First-principles data

## an antiparallel bilayer of Bi2Se3 in AbCaB BaCbA stacking, sites lettered from the bottom, anions in capitals
HSE06-D3(BJ) on r2SCAN+rVV10 geometries results
remark: not checked against measurements; sensitive to the layer spacing, which this method didn't relax
energy relative to AbCaB CbAcB stacking: 187.67 meV per unit cell